{"compound": "Al3InGa2As6", "space_group": "P1", "method": "HSE06+D3(BJ)", "remark": "doubtful: it includes the strain energy of another functional's geometry", "mixing enthalpy with respect to Cc In2GaAs3 and Cc Al2GaAs3 [meV per atom]": 3.638}